DFT results

- gas-phase dissociative electron attachment e⁻ + Sn(OH)(Me-amd) → Sn(Me-amd) + OH⁻, Me-amd: N,N'-dimethylacetamidinato: PBE0-D3(BJ)//ωB97X-D3(BJ) (remark: not checked against measurements) thermochemical onset at 0 K 2.20 eV